Simulation summary

Compound  Space group  Method  Specific surface energy [J/m²]
monoclinic Ga2Li4MgO8Sn (100)  No. 12  DFT-r2SCAN  0.88